Computed values

OH-covered m-ZrO₂(001) with 7.5 nm⁻² bridge-bonded OH, after one-for-one Cl-for-OH exchange of 5.6 OH nm⁻², reaction OH(surface) + 1/2 Cl2(g) → Cl(surface) + 1/2 O2(g) + 1/2 H2(g), 1.07 nm² slab cell by r²SCAN+rVV10 (remark: not checked against measurements) -> coverage-averaged reaction energy, 0 → this coverage 1.56 eV
clean Au(100), recoil ejection of Au from the surface, 1.35 nm² cell at 0 K, one run after an energy transfer of 4.465 eV knocks the outermost Au outward along the normal, initially 8 Au–Au bonds to the surface by r²SCAN molecular dynamics -> max. Au restoring force 1.49 eV/Å, upward displacement of the Au atom at maximum force 1.76 Å, θ_exit (from the surface normal, as the Au comes clear) 0 deg, lateral translational energy of Au upon detachment from the surface 0.00 eV, substrate kinetic energy as the gold atom escapes from the surface 0.25 eV, max. displacement in the slab as the Au gets clear 0.18 Å
amorphous As2Se3, one CO2 molecule, at one cell's lowest site, centred 2.96 Å from the nearest atom of the undisturbed glass, closest contact O to As 3.15 Å, at rest by r²SCAN+rVV10 (remark: a learned potential made the glass) -> harmonic vibrational frequency of the guest's highest mode with the glass atoms frozen 2380 cm^-1, 2nd highest guest harmonic frequency in the frozen-host approximation 1340 cm^-1, 3rd highest harmonic normal-mode frequency of the gas species with the glass network fixed 620 cm^-1, 4th highest harmonic frequency of the guest (host atoms fixed) 590 cm^-1, 5th highest harmonic frequency of the guest (host atoms fixed) 130 cm^-1, 6th highest harmonic frequency of the guest (host atoms fixed) 110 cm^-1
monoclinic hafnium oxide (P2₁/c), point defect Niᵢ, spin-polarized, total moment 0 μB at charge state +2 and 1 μB at charge state +1 by r2SCAN meta-GGA (remark: the host also self-traps holes; such barriers missed their lab check, and real ones can be far lower) -> classical thermal barrier for hole capture from the 1D configuration-coordinate model, starting charge state +1 0.19 eV, non-radiative hole-capture barrier by Marcus theory, starting from charge state +1 0.17 eV
alpha-quartz SiO2 (P3221), Sn on Si's site next to interstitial H, net spin 0 μB at charge +1 and 1 μB at charge 0 by HSE06 hybrid DFT (remark: such barriers missed their lab check, and real ones can be far lower) -> classical thermal barrier for hole capture from the 1D configuration-coordinate model, starting charge state 0 1.36 eV, non-radiative hole-capture barrier by Marcus theory, starting from charge state 0 0.67 eV
amorphous In-Ga-Zn-O (In:Ga:Zn = 2:1:2), O atom (bonded to 2 Ga and 1 Zn; 3.36 Å from the defect) at two interstitial H from a split H2 (charge 0; as one H on metal and a hydroxyl; the metals nearest to either H are In at 1.9 Å, Zn at 2.4 Å, Zn at 2.4 Å, Zn at 2.5 Å and Zn at 2.5 Å) by r2SCAN meta-GGA (remark: such values missed their lab check; a learned potential made the glass) -> ¹⁷O quadrupolar coupling constant C_Q 3.82 MHz, ηQ 0.45
Mo(110)-supported Nb5 cluster, most stable structure located, not reacted with the substrate by DFT (PBEsol) (remark: the same calculation in r2SCAN+rVV10 missed its lab check) -> average adatom–adatom binding energy per atom of the cluster, isolated-adatom reference (positive = attractive) 0.59 eV, adatom detachment energy (one atom, final state an isolated adatom) 0.50 eV, E_f/atom, referenced to the bulk metal 0.27 eV, E_frag (3 + 2 atoms, fragments adsorbed) 0.93 eV
V_O + N near the interface of a-La₂O₃ on a-SiO₂, z = 1.8 Å into amorphous La₂O₃, with z = 0 at interface 1 by HSE06 hybrid DFT (remark: one site in one model; the passivant doesn't stay bonded at the defect) -> spin-only total magnetic moment of the supercell, charge state +3 2 μ_B, shortest bond length of the N atom, to O, charge state +3 1.237 Å, IAO charge of the N atom, charge state +3 -0.12 e, maximum Hirshfeld spin moment on a single atom (N), charge state +3 1.10 μ_B
reaction Al(CH3)2Cl* → Al(CH3)Cl* + CH3* on Al-terminated RuAl(100) precovered with 1.9 dmbd per nm², 1.61 nm² cell, dmbd: 2,3-dimethylbutadiene by harmonic transition-state theory on rev-vdW-DF2 (remark: this method missed its lab check on clean surfaces' barriers; may be too fast, as any rise to the separated fragments isn't counted) -> log10 of the rate constant of the forward reaction in s⁻¹ at 200 °C 4.9, log10 of the rate constant of the forward reaction in s⁻¹ at 300 °C 6.3, log10 of the rate constant of the forward reaction in s⁻¹ at 400 °C 7.3, log10(reaction probability per collision from the gas) at 300 °C, site blocking by the layer ignored -0.2
amorphous In-Zn oxide (In:Zn = 1:3), Zn atom (bonded to 3 O; to 4 O without the defect; 1.68 Å from the defect) at an O vacancy with one H 2.1 Å away (charge -1; as H on metal; the missing O was bonded to 2 In and 2 Zn; the metals nearest to the vacant site are Zn at 1.7 Å, In at 2.0 Å, Zn at 2.3 Å, In at 2.6 Å and Zn at 2.6 Å) by HSE06 on r²SCAN geometries (remark: such values missed their lab check; a learned potential made the glass; it may ionize in a larger cell; metals trap two of the electrons, and in HSE06 such forms are almost never as stable as charge +1) -> zinc-67 quadrupolar coupling C_Q 15.7 MHz
β-gallium oxide (C2/m), Si(Ga)-In(Ga) associate, charge +1, on the Ga site with 6 O at 1.94 to 2.07 Å and the Ga site with 4 O at 1.84 to 1.87 Å, atom: In with 6 O at 2.08 to 2.19 Å, part of the defect by HSE06 ΔSCF on r²SCAN geometries (remark: such values missed their lab check, which had only other elements) -> ΔEB(In 3d) relative to In_Ga (q = 0) 0.50 eV
fluorinated anatase TiO2(101), with 5.2 terminal F and 5.2 bridging F per nm², etch step *TiF2 + *O + HF(g) + H2O(g) → *TiF2-F + *O-H + H2O(g), where F is shared with Ti (HF splitting its H-F bond over TiF2 and O, with H2O as the proton's relay), 1.16 nm² cell by RPBE//r²SCAN+rVV10 (remark: not checked against measurements; the product is barely a minimum) -> energy change from the separated reactants to the products as adsorbed, desorption not included 1.03 eV, desorption energy of the product molecule 0.26 eV
surface reaction HCHO(ads) → HCO(ads) + H(ads) on Cp-covered Ir(111) (1.9 Cp nm⁻²), slab cell with a surface area of 1.61 nm² by harmonic transition-state theory on r²SCAN+rVV10//rev-vdW-DF2 (remark: the same calculation in rev-vdW-DF2 missed its lab check on clean surfaces' barriers; the layer has a lower arrangement that the search missed; the saddle is mainly another motion than the bond's breaking) -> log10 of the rate constant of the forward reaction in s⁻¹ at 200 °C 11.7, log10 of the rate constant of the forward reaction in s⁻¹ at 300 °C 11.9, log10 of the rate constant of the forward reaction in s⁻¹ at 400 °C 12.1, lg(k_rev/s⁻¹) at 300 °C, site-normalised, unit coverages 4.7
a-InGaZnO₄, O atom (bonded to 3 Ga; 2.55 Å from the defect) at an O vacancy with one H 2.2 Å away (charge -1; as H on metal; the missing O was bonded to 1 In, 1 Ga and 1 Zn; the metals nearest to the vacant site are In at 1.6 Å, Ga at 1.7 Å, Zn at 2.5 Å, Zn at 2.7 Å and Ga at 3.7 Å) by r2SCAN meta-GGA (remark: not checked against measurements; a learned potential made the glass; metals trap two of the electrons, and in HSE06 such forms are almost never as stable as charge +1; without the cell's charged background, about 0.2 eV higher per unit of positive charge; with the core hole its sign may differ) -> O 1s BE shift (initial state only) vs. mean O BE of the defect-free film 0.40 eV, defect-induced initial-state shift in the O 1s binding energy of the same atom -0.34 eV
Mo solute at the CSL-matched Cu(111)‖Ru(0001) interface, solute coverage 1 atom per 0.72 nm², 13:12 coincidence cell, 16.1° rotation, Ru strained -2.7% and -2.7% by r2SCAN meta-GGA (remark: not checked against measurements; an idealized interface, with no sites tried inside the Ru; the conductor would break within itself first) -> free-surface segregation energy of a solute from a substitutional site in bulk Cu to the Cu fracture surface (negative if bound) -0.19 eV
amorphous In-Ga-Zn-O (In:Ga:Zn = 2:1:3), O atom (of a hydroxyl; neighbours In at 2.15 Å (which has 6 O), In at 2.17 Å (5 O), In at 2.40 Å (6 O); H at 0.994 Å; 0.99 Å from the defect) at interstitial H (charge +1; as a hydroxyl; nearest metals In at 2.6 Å, Ga at 2.6 Å, In at 2.7 Å, In at 3.1 Å and In at 3.2 Å), broadened by 1 eV, energy scale aligned to the experimental peak of ZnO by LAK with a full core hole on r²SCAN geometries (remark: such values missed their lab check; a learned potential made the glass; includes a lasting rearrangement of the glass) -> E_onset (O K-edge, σ = 0.25 Mb) 533.41 eV, O K-edge XAS intensity-weighted average energy (IWAE, 528–548 eV) 539.60 eV, O K-edge NEXAFS peak position (1st of 3) 534.7 eV, position of the 2nd of 3 oxygen K-edge absorption peaks 536.4 eV, E_peak (O K-edge absorption, peak 3 of 3) 539.2 eV